First-principles data

Q: What does r2SCAN+rVV10 on r2SCAN geometries give for the recoil ejection of F from the surface of dimerized Si(100) (2×1) carrying 3.4 F atoms/nm² on former Cl sites of an adlayer of one Cl per dimer atom (kick along the outward normal to the F atom, which has 1 F-Si bond to the surface and lies 0.42 Å below the highest atom, 1.18 nm² cell at 0 K) (remark: the same calculation in r2SCAN missed its lab check on differences between elements' cohesive energies)?
A: The frozen-atom removal energy (to take neutral F far away with every atom frozen) is 5.79 eV.